{"formula": "trigonal Pb2SSe", "sg": "P3m1, No. 156", "xc": "LDA", "lowest optical-branch frequency at the BZ center (negative for an imaginary mode) [cm^-1]": 15.70}
{"formula": "trigonal Ga3Te2S", "sg": "P-3m1, No. 164", "xc": "PBEsol", "remark": "doubtful", "density of states N(E) averaged over approximately E_F ± 0.2 eV [states/eV per atom]": 0.390}
{"formula": "MgCd3Cu2O6", "sg": "P3m1", "xc": "rSCAN", "theoretical energy gap [eV]": 0.00}
{"formula": "rhombohedral BePb3S3Se", "sg": "R3m, No. 160", "xc": "RPBE", "formation energy per atom [eV atom⁻¹]": -0.40}
{"formula": "tetragonal CaFBr", "sg": "P4/nmm, No. 129", "case": "on the lattice of CaFCl", "xc": "GW (G0W0 from PBE)", "theoretical energy gap [eV]": 7.45}
{"formula": "tetragonal BaSrSi4", "sg": "I-4m2, No. 119", "case": "+1.5% biaxial strain in the (001) plane, other dimensions held", "xc": "PBEsol", "density of states N(E) averaged over approximately E_F ± 0.2 eV [states/eV per atom]": 0.309, "elastic strain energy [meV atom⁻¹]": 3.698, "average in-plane stress (σ_xx + σ_yy)/2 (tensile > 0) [GPa]": 1.672}
{"formula": "tetragonal Ga4N2PAs", "sg": "I-42m, No. 121", "case": "+3% biaxial strain in the (110) plane", "xc": "r2SCAN", "elastic strain energy [meV atom⁻¹]": 21.44, "average in-plane stress (σ_xx + σ_yy)/2 (tensile > 0) [GPa]": 6.851}
{"formula": "InSbTe3", "case": "atomically thin sheet, -1% biaxial strain in its plane", "xc": "PBEsol", "mean distance to the closest neighbouring atom [Å]": 2.951, "vertical height h between the lowest and highest atoms [Å]": 7.143, "distance from antimony to the closest atom in its first coordination shell [Å]": 2.969, "longest Sb bond length in the first coordination shell [Å]": 3.125}
{"formula": "rhombohedral Cs3RbClI3", "sg": "R-3m, No. 166", "case": "+2% biaxial strain in the (10-10) plane, other dimensions held", "xc": "HSE06@PBE", "theoretical direct gap E_g,dir [eV]": 4.630}
{"formula": "cubic PbHfO3", "sg": "Pm-3m, No. 221", "case": "started as Pm-3m", "xc": "LDA", "formation energy per atom [eV atom⁻¹]": -2.89}
{"formula": "trigonal TaNb2C3", "sg": "P-3m1, No. 164", "xc": "MACE-MPA-0 (machine-learned potential)", "bulk elastic modulus [GPa]": 349}
{"formula": "Li2GdIn", "sg": "Fm-3m", "xc": "PET-OMat-S (machine-learned potential)", "formation energy per atom [eV atom⁻¹]": -0.32}
{"formula": "rhombohedral B2Al3As3Sb2", "sg": "R3m, No. 160", "xc": "PBEsol", "V/N [Å³/atom]": 21.1}
{"formula": "cubic MgHF", "sg": "F-43m, No. 216", "xc": "GW (G0W0 from PBE)", "theoretical energy gap [eV]": 7.07}
{"formula": "trigonal YBiGaN3", "sg": "P3m1, No. 156", "xc": "r2SCAN", "m_e* [mₑ]": 0.18}
{"formula": "trigonal HgZn3Se2Te2", "sg": "P3m1, No. 156", "case": "+3% biaxial strain in the (0001) plane, other dimensions held", "xc": "PBEsol+D3(BJ)", "elastic strain energy [meV atom⁻¹]": 16.15, "average in-plane stress (σ_xx + σ_yy)/2 (tensile > 0) [GPa]": 3.024}
{"formula": "tetragonal CaPbTi2O6", "sg": "P4/mmm, No. 123", "xc": "RPBE", "remark": "doubtful", "direction-averaged hole mass m_h (harmonic mean) [mₑ]": 1.488}
{"formula": "trigonal Ga4Al2P3As3", "sg": "P3m1, No. 156", "case": "+0.5% uniaxial strain along [11-20]", "xc": "GFN1-xTB (tight binding)", "V/N [Å³/atom]": 22.7}
{"formula": "orthorhombic VSe", "sg": "Cmcm, No. 63", "xc": "r2SCAN", "net magnetic moment μ [μB per atom]": 0.00}
{"formula": "trigonal PdPtSbBi", "sg": "P3m1, No. 156", "xc": "PBE", "unit-cell edge length a [Å]": 4.273, "unit-cell parameter c [Å]": 5.664, "calculated density [g/cc]": 11.72, "mean distance to the closest neighbouring atom [Å]": 2.793, "distance from bismuth to the closest atom in its first coordination shell [Å]": 2.859, "longest Bi bond length in the first coordination shell [Å]": 2.866}
{"formula": "rhombohedral ZnBi2SnO6", "sg": "R3, No. 146", "xc": "MACE-MPA-0 (machine-learned potential)", "remark": "without LO-TO splitting", "highest optical phonon frequency at Γ [cm^-1]": 566}
{"formula": "trigonal Sc2AlGaP4", "sg": "P3m1, No. 156", "xc": "MACE-MPA-0 (machine-learned potential)", "formation energy per atom [eV atom⁻¹]": -0.68}
{"formula": "orthorhombic Al3GaSb2As2", "sg": "Fmm2, No. 42", "xc": "PBE", "remark": "without LO-TO splitting", "highest optical phonon frequency at Γ [cm^-1]": 338}
{"formula": "orthorhombic GeS", "sg": "Pnma, No. 62", "case": "+3% biaxial strain in the (100) plane, other dimensions held", "xc": "rev-vdW-DF2", "elastic strain energy [meV atom⁻¹]": 10.97, "average in-plane stress (σ_xx + σ_yy)/2 (tensile > 0) [GPa]": 2.617}
{"formula": "tetragonal RbZn4As3", "sg": "P4/mmm, No. 123", "case": "+0.75% biaxial strain in the (001) plane", "xc": "PET-OMat-S (machine-learned potential)", "elastic strain energy [meV atom⁻¹]": 0.626, "average in-plane stress (σ_xx + σ_yy)/2 (tensile > 0) [GPa]": 0.578}
{"formula": "cubic Mn4PbCr3O12", "sg": "Im-3, No. 204", "xc": "PBE+U", "V/N [Å³/atom]": 10.8}
{"formula": "tetragonal KLaTi2O6", "sg": "P4/mmm, No. 123", "xc": "GW (G0W0 from PBE)", "theoretical energy gap [eV]": 3.31}
{"formula": "TiGeS3Se", "sg": "P3m1", "case": "on the lattice of SnGeS3Se", "xc": "PBE+D3(BJ)", "mean distance to the closest neighbouring atom [Å]": 2.480, "average of the 6 shortest interatomic distances from the Ti site [Å]": 2.517}
{"formula": "tetragonal CuIn5Se8", "sg": "P-42m, No. 111", "case": "+2% biaxial strain in the (001) plane", "xc": "PBEsol", "V/N [Å³/atom]": 27.5}
{"formula": "monoclinic Cu4In3GaO8", "sg": "C2/m, No. 12", "xc": "HSE06", "theoretical direct gap E_g,dir [eV]": 2.005}
{"formula": "orthorhombic InHgO", "sg": "Cmme, No. 67", "xc": "PBEsol", "remark": "doubtful", "calculated density [g/cc]": 9.248, "average of the 2 shortest interatomic distances from the Hg site [Å]": 2.137}
{"formula": "tetragonal ZrSnS4", "sg": "P-4m2, No. 115", "xc": "revPBE", "theoretical energy gap [eV]": 0.00}